Ba2CaTaSe6 (space group C2/m) by LDA => near-Fermi-level density of states (DOS, window half-width ≈ 0.2 eV) 0.482 states/eV per atom